Simulation summary

The reaction H2(g) → H* + H* (dissociative adsorption) at the two atoms of one dimer (bare As and bare As) on clean (001) surface of AlAs in the c(4×4)β structure (dimer at the centre of its block, simulation cell of 1.28 nm²) was studied in RPBE//r²SCAN+rVV10 (remark: r2SCAN+rVV10 missed its lab check on barriers; other bonds change too), where its E$_{a}$,rev equals 0.82 eV.
CH3CHCH2 adsorbed on Si-terminated CoSi2(111) precovered with 16.1 Si per nm² (1.12 nm² cell) was studied in r²SCAN+rVV10//rev-vdW-DF2 (remark: the same calculation in rev-vdW-DF2 missed its lab check on clean surfaces), where its adsorption energy E$_{ads}$ (negative = bound) equals -1.50 eV and its weakening of adsorption relative to the clean surface (positive if weaker) equals -0.54 eV.
A C atom (in C2H6N; bonded to 3 H and N, and to La of the surface; C-N 1.45 Å, C-surface La 3.11 Å) of the adsorbed product of the step Hf(NMe2)4 → Hf(NMe2)3* + NMe2* on bare hexagonal La2O3(0001) (coverage 0.83 per nm²) was studied in PBEsol ΔSCF on r²SCAN+rVV10 geometries (remark: not checked against measurements; the product may have lower forms; a little less sure, as it converged slowly), where its core-level C 1s binding-energy shift relative to C bonded to 3 H and N in gaseous Hf(NMe2)4, a mean over 8 such atoms equals -0.69 eV.
the post-reactive complex for Mo(CH$_{3}$)F$_{5}$ + Al(CH$_{3}$)$_{3}$ → Mo(CH$_{3}$)$_{2}$F$_{4}$ + Al(CH$_{3}$)$_{2}$F (ligand exchange, gas phase) (singlet spin state) was studied in PW6B95-D3(BJ)//ωB97X-D3(BJ) (remark: not checked against measurements), where its ΔH_298 with respect to the isolated reactants equals -235.1 kJ/mol.
Within rev-vdW-DF2//r²SCAN+rVV10, the removal of one surface atom as SiF3(g) on H-passivated 4H-SiC(000$\bar{1}$), one H on each outermost C, after 3.1 HF per nm² have been taken up (surface area of 0.98 nm² per cell) (remark: not checked against measurements; a rebuilt layer, which a real surface needn't reach; an upper bound; on the hexagonally stacked one of this polytype's two terraces) is found to have an energy cost of removal at the easiest site found, with any ligands abstracted from the surface of 4.03 eV.
Within RPBE on rescaled rev-vdW-DF2 geometries, an N-atom adlayer on RuAl(110) (Al/Ru-terminated) (nitrogen coverage 5.3 nm⁻²) (remark: the same calculation in rev-vdW-DF2 missed its lab check on pure metals) is found to have a ⟨E$_{ads}$⟩ per N, reference NH$_{3}$(g) − 3/2 H$_{2}$(g), negative if exothermic of 0.47 eV.
The reaction SiHCl3(g) → SiHCl2* + Cl* (dissociative adsorption; SiHCl2 goes to the Ge atom and Cl to the B atom) at the two atoms of one dimer (bare Ge and bare B) on H-terminated Ge(001)-(2×1) except at the reaction site (A = 2.56 nm² per surface cell) was studied in transition-state theory on RPBE//r²SCAN+rVV10 (remark: r2SCAN+rVV10 missed its lab check on barriers), where its log10(rate/s⁻¹) per free site from the gas at 1 Torr, 300 °C equals -6.3, its log10(rate/s⁻¹) per free site from the gas at 1 Torr, 400 °C equals -5.2 and its log10(rate/s⁻¹) per free site from the gas at 1 Torr, 500 °C equals -4.4.
Be on Al's site next to Zn on Al's site in wurtzite AlN (P63mc) (charge +1, spin 3/2, about Cs symmetry, nucleus: N with 3 Al at 1.89 Å, with the most spin) was studied in HSE (remark: a lower, rearranged state exists; a state with opposed spins is lower; the ground state is unsure), where its ¹⁴N principal hyperfine coupling constant (smallest in magnitude) equals -4.21 MHz, its ¹⁴N principal hyperfine coupling constant (middle by magnitude) equals -4.48 MHz, its A(¹⁴N) principal value (largest in magnitude) equals 31.2 MHz and its part of the ¹⁴N hyperfine constant a$_{iso}$ due to core-electron spin polarization equals -11.8 MHz.
Mg on Ga's site next to Mg on Ga's site in beta-Ga2O3 (C2/m) (charge +1, spin 3/2, on the Ga site with 6 O at a mean 2.00 Å and the Ga site with 6 O at a mean 2.00 Å, about C1 symmetry, nucleus: Ga with 4 O at 1.81 to 1.91 Å, 3.63 Å from the atom with the most spin) was studied in PBEsol on HSE06 geometries (remark: the isotropic part lacks core polarization), where its Fermi contact term for ⁶⁹Ga equals -22.2 MHz and its dipolar hyperfine coupling T(⁶⁹Ga) (A∥ = A$_{iso}$ + 2T) equals 0.65 MHz.
an N vacancy with added H near the Al$_{2}$O$_{3}$/GaN(0001) interface (4.1 Å from the Al$_{2}$O$_{3}$/Ga-face GaN(0001) interface (interface 1), on the GaN side) was studied in HISS (remark: one site in one model; a metastable level in HSE06; the same calculation in HSE06 missed its lab check), where its thermodynamic charge transition level ε(+1/0) referenced to the GaN valence band maximum equals 2.45 eV.
Within HSE, Zn_Hf defect near the interface between amorphous HfO$_{2}$ and the amorphous InGaZn$_{4}$O$_{7}$ beneath it (layer: amorphous HfO$_{2}$, distance from interface 2: 1.0 Å, bonded atoms: 7 O) (remark: one site in one model; includes a wider rearrangement of the stack; involves a charge at which the stack's own anions bond to each other; not converged with the cell's size; this method missed its lab check) is found to have a trap energy E$_{T}$ − E$_{V}$ for the +2/0 transition, with respect to the a-InGaZn$_{4}$O$_{7}$ valence band of 1.55 eV, a depth of the (+2/0) defect level below the conduction band edge of amorphous InGaZn$_{4}$O$_{7}$ of 0.92 eV, a trap energy E$_{T}$ − E$_{V}$ for the +2/0 transition, with respect to the a-HfO$_{2}$ valence band of 1.54 eV and a depth of the (+2/0) defect level below the conduction band edge of amorphous HfO$_{2}$ of 4.01 eV.
Within HSE, near-interface C_O with added H in a-SiO$_{2}$/a-InGaZnO$_{4}$ (model 2) (d$_{int}$ = 1.7 Å (in a-SiO$_{2}$, from interface #1)) (remark: one site in one model; the passivant doesn't stay bonded at the defect) is found to have a largest atomic Hirshfeld spin population, on C, charge state +4 of 0.57 μ_B.
Within r²SCAN, Rh at the Σ3 (110) twist grain boundary in bcc Mo (substituting on the most open Mo site, one solute atom per 0.84 nm²) (remark: this method missed its lab check) is found to have a segregation energy relative to a substitutional site in bulk Mo (negative = favorable segregation) of -0.43 eV.
Within PBEsol ΔSCF on HSE06 geometries, a Si atom (bonded to 4 C at 1.74 to 1.90 Å; 2.8 Å from the defect's centre; 3.7 Å into the 4H-SiC from the interface at the Si face (0001) of 4H-SiC) at a Si vacancy (charge +1; spin moment 1 μB; 5.8 Å into the 4H-SiC from the interface at the Si face (0001) of 4H-SiC) in a stack of SiO$_{2}$ on the polar planes of SiC (4H polytype) (remark: atoms' shifts narrowly missed their lab check; one small model of the interface; atoms move off their sites; the frozen core made Si's shifts 12% too large in test molecules) is found to have an initial-state contribution to the Si 2p core-level shift relative to the mean line position inside defect-free 4H-SiC of -0.25 eV and a final-state term of ΔBE(Si 2p) vs. avg. BE inside defect-free 4H-SiC of -0.04 eV.
A defect pair of tungsten incorporated on the indium sublattice and nitrogen incorporated on the oxygen sublattice (W$_{\mathrm{In}}$–N$_{\mathrm{O}}$) in InGaZnO$_{4}$ (P2/m, No. 10) (Ga and Zn ordered in rows, charge +1, spin 1/2, on the In site with 6 O at a mean 2.19 Å and the O site with 1 Ga and 3 In at a mean 2.15 Å, about Cs symmetry, nucleus: O with 1 Zn at 2.02 Å, 1 W at 2.05 Å and 2 In at 2.19 to 2.24 Å, 2.05 Å from the atom with the most spin, mean of 2 alike) was studied in r²SCAN on HSE06 geometries (remark: sensitive to the k-mesh), where its electric quadrupole interaction constant eQV_zz/h of O-17 equals -1.34 MHz and its spin density integrated over the atom's Voronoi cell equals 0.046 electrons.
Within rev-vdW-DF2, the reaction ZrCl4(g) + 5 [Al(CH3)2Cl]2(g) → ZrAl3(s) + 7 Al(CH3)Cl2(g) + 13 CH3(g) (remark: this method missed its lab check, putting depositions too far uphill) is found to have a ZPE-uncorrected reaction energy (electronic energies only) of 29.74 eV, a free energy change of the reaction at 200 °C, 1 bar of each gas of 18.27 eV, a free energy change of the reaction at 300 °C, 1 bar of each gas of 16.19 eV and a free energy change of the reaction at 400 °C, 1 bar of each gas of 14.14 eV.
gaseous SbH2(NEtMe) (name: (ethylmethylamido)dihydridoantimony) was studied in G0W0@ωB97X-D3(BJ)//ωB97X-D3(BJ) (remark: not checked against measurements), where its electron binding energy of occupied level 2, numbered downward from the highest with degenerate levels taken together equals 9.5 eV, its electron binding energy of occupied level 3, numbered downward from the highest with degenerate levels taken together equals 11.6 eV, its electron binding energy of occupied level 4, numbered downward from the highest with degenerate levels taken together equals 12.0 eV, its electron binding energy of occupied level 5, numbered downward from the highest with degenerate levels taken together equals 12.6 eV, its electron binding energy of occupied level 6, numbered downward from the highest with degenerate levels taken together equals 13.2 eV and its electron binding energy of occupied level 7, numbered downward from the highest with degenerate levels taken together equals 14.0 eV.
a 5-atom Mg cluster on monolayer 1T-PtSe2 (unreacted with the surface) was studied in r²SCAN+rVV10 (remark: this method missed its lab check; rests on an intact structure that is metastable against reacting with the surface; the flat form isn't level), where its ΔE(upright or heaped − flat-lying) equals 0.03 eV.
Mo randomly substituted for Al in Al (Fm$\bar{3}$m, No. 225) (N$_{defects}$/N$_{sites}$ = 12.0/100) was studied in GGA-PBEsol, where its volumetric mass density equals 3.73 g/cm3 and its volume dilatation referred to a perfect lattice of as many sites (uncertain by no less than 0.5 percentage points) equals -3.2 %.
Ga on Zr's site next to a vacancy of O in monoclinic ZrO2 (P21/c) (charge +2, spin 1/2, on the O site with 3 Zr at a mean 2.09 Å, about C1 symmetry, nucleus: Zr with 6 O at 2.02 to 2.20 Å, 2.18 Å from the atom with the most spin) was studied in PBEsol on HSE06 geometries, where its ⁹¹Zr nuclear quadrupole coupling constant (NQCC) equals -74.2 MHz and its spin density integrated over the atom's Voronoi cell equals -0.014 electrons.
Within rev-vdW-DF2, the activated complex for nitrogen diffusion into the (010) face of NiSi terminated by nickel and silicon (b shortest, c longest axis, 1.7 N atoms/nm², between the most stable site on top and the most stable within 2.15 Å depth) (remark: a whole plane shifted sideways, so it may depend on the slab's size) is found to have a Δz of N from the topmost clean-surface atoms (positive outward) of -0.29 angstrom, a distance between N and the closest Si atom of 1.74 angstrom, a distance between N and the closest Ni atom of 1.99 angstrom and an AIM atomic charge q_N of -1.78 e.
Within HSE, W on Hf's site in HfO2 (Pca21) (charge -2, spin 1, about C1 symmetry, nucleus: O with 3 Hf at 2.02 to 2.76 Å and 1 W at 2.09 Å, 2.09 Å from the atom with the most spin) (remark: this charge is never the stable one; the electron may be partly the host's own) is found to have a net p-electron spin within the atom's projector augmented-wave sphere of 0.013 electrons.
atomic F adsorbate on Al-terminated Al$_{3}$Ta(110) with a preadsorbed F density of 17.2 per nm² (in-plane cell area 1.4 nm²) was studied in optB88-vdW//rev-vdW-DF2 (remark: the same calculation in rev-vdW-DF2 missed its lab check on clean surfaces; the surface itself rearranges; the layer rearranges into a lower form than its reference; the layer has a lower arrangement that the search missed; may include a further rebuilding of the surface; the layer is metastable), where its adsorption energy E$_{ads}$ (negative = bound) equals -4.84 eV and its weakening of adsorption relative to the clean surface (positive if weaker) equals 0.75 eV.
Within transition-state theory on r²SCAN+rVV10, a single Mg adatom at a close-packed step of W(110) (remark: this method missed its lab check on barriers; the slab's magnetism may be an artefact) is found to have a per-path rate constant for hopping along the foot of the step at 25 °C of 7.5e+07 s⁻¹, a per-path rate constant for hopping along the foot of the step at 100 °C of 6.5e+08 s⁻¹, a per-path rate constant for hopping along the foot of the step at 250 °C of 7.5e+09 s⁻¹ and a per-path rate constant for hopping along the foot of the step at 400 °C of 2.9e+10 s⁻¹.
The band of the bend of CH bonded to two C and Cu (the 7th highest in wavenumber of 8 such; 2 modes per cell) at the reacting site after the step RuCp2 → Ru(C5H5)* + C5H5* on uncovered (111) face of copper (in-plane cell area of 0.9 nm²) was studied in r²SCAN+rVV10 (remark: such values missed their lab check in r2SCAN+rVV10; the product may have lower forms), where its intensity-weighted mean harmonic frequency equals 741 cm⁻¹ and its harmonic wavenumber ν̃ of the deuterated analogue (D instead of H) equals 534 cm⁻¹.
Within r²SCAN+rVV10//rev-vdW-DF2, CH$_{3}$OH* → CH$_{2}$OH* + H* on Ir(111) with 2.5 Me-amd per nm² (1.61 nm² cell, Me-amd: N,N'-dimethylacetamidinate) (remark: the same calculation in rev-vdW-DF2 missed its lab check on clean surfaces' barriers; it binds differently on the clean surface; the clean surface's cell may differ in width) is found to have a transition-state energy relative to that on the clean surface, both referenced to the gas phase of 0.11 eV.
Within HSE06 (partly with r²SCAN force constants) + T-matrix, F on O's site in α-Al2O3 (R-3c) (charge +1) (remark: not checked against measurements; the defect's scattering is probably a little low; a charged defect's resonance can depend on the cell's size) is found to have a lowest resonant phonon-scattering frequency, sharp or broad, from the scattering phase shifts of 8.3 THz.
V_O–N complex near the a-Al$_{2}$O$_{3}$/a-InGa$_{3}$Zn$_{2}$O$_{8}$ interface (d$_{int}$ = 5.2 Å (in a-Al$_{2}$O$_{3}$, from interface #1)) was studied in HSE (remark: one site in one model; the defect moves or rebonds away from this site; includes a wider rearrangement of the stack; this method missed its lab check), where its trap energy E$_{T}$ − E$_{V}$ for the +5/+3 transition, with respect to the a-InGa$_{3}$Zn$_{2}$O$_{8}$ valence band equals 1.60 eV.
Within r²SCAN, a defect pair of oxygen at an interstitial site and a monovacancy (O$_{\mathrm{i}}$–Va$_{\mathrm{Ge}}$) in Ge (total magnetic moment 1 μB for q = -1 and 0 μB for q = -2) (remark: from an extrapolated curve; such barriers missed their lab check, and real ones can be far lower) is found to have a ΔE$_{b}$ for hole capture, q = -2 (classical, from potential energy curves along the configuration coordinate) of 0.27 eV.
Within B3LYP-D4/C-PCM, the solution-phase oxidation by HO$_{2}$⁻ of the Si–Si linkage in SiH(SiH$_{3}$)$_{2}$–SiH$_{3}$ (a cluster mimicking silicon, with water as solvent) (with 6 extra water molecules treated explicitly, 1 mol L⁻¹ etchant, oxidation via a multistep mechanism) (remark: this method missed its lab check) is found to have a Gibbs free energy increase at 25 °C between the two points that define the ωB97M-V barrier of 67.0 kJ/mol.
Within r²SCAN+rVV10 on r²SCAN geometries, interstitial Ru in amorphous SiBCN containing 8% H (charge state +1, E$_{F}$ at midgap, averaged over the lowest-energy site of each cell) (remark: not checked against measurements; the glass is a bond-switching model; the guest binds to a flaw of the glass in some cells; the glass settled further in some cells; charge or spin leaves the guest in some cells) is found to have an E$_{sol}$ (ref. bulk Ru) of 1.87 eV.
Nb on Al's site in GaAl3P4 (P-43m) (an ordered alloy) was studied in G0W0@r²SCAN + r²SCAN relaxation energies (remark: less sure for a partly filled d or f shell; not converged with the cell's size; not checked against measurements), where its E(2+/+) - E$_{VBM}$ equals 0.57 eV.